gaseous TiCl4(thf)⁻ (doublet, anion of: tetrachloro(tetrahydrofuran)titanium) was studied in ωB97X-D3(BJ), where its highest Hirshfeld spin population among the chlorine atoms equals 0.03 and its Hirshfeld spin population on the tetrahydrofuran ligand equals 0.02.